Calculations on interstitial H (charge +1; at the interface; nearest its centre are H at 0.0 Å, N at 1.0 Å and O at 2.3 Å) in a stack of SiO₂/4H-SiC(112̄0) structure after nitridation with PBEsol on HSE06 geometries (remark: atoms' shifts narrowly missed their lab check; one small model of the interface) yield a defect-induced initial-state C 1s core-level shift for one atom 3.6 Å from the defect center of 0.64 eV.